When the reaction GeH3SiH3(g) + H* → GeH3* + SiH4(g) (exchange with a surface group; the molecule's Ge atom gives one of its own H atoms to the leaving group, and takes the surface's) at a surface Ge atom next to Ge on H-saturated Si(001)-(2×1) surface (2.36 nm² cell) is calculated with RPBE//r2SCAN+rVV10 (remark: not checked against measurements), the E_ads before reaction (negative = bound) is 0.42 eV, the net energy change from isolated reactants to isolated products is -0.22 eV, the energy of reaction with all products still adsorbed, relative to the isolated reactants is -0.11 eV and the E_des of the gas-phase product is -0.11 eV.